The reaction Ru(PhEt)(Et-chd) → Ru(PhEt)* + Et-chd (Ru(PhEt)(Et-chd) = (1-ethyl-1,4-cyclohexadiene)(ethylbenzene)ruthenium) on amorphous SiO2 with 4.1 F per nm² (1.45 nm² cell, gas at 10 Pa) was studied in transition-state theory on r2SCAN+rVV10 (remark: this method missed its lab check on sticking probabilities; a higher saddle may lie on the way; a lower path may exist; a structure isn't fully relaxed; an unconfirmed saddle; an upper limit; crowded by its periodic images; one patch of a glass that a learned potential made; the slab has a lower form), where its Ea(from adsorbed state, 250 °C) in the Arrhenius rate law equals 2.01 eV, its log10 A (s⁻¹), reaction from the adsorbed state, 250 °C equals 13.9 and its log10(k/s⁻¹) from the adsorbed state at 250 °C equals -5.4.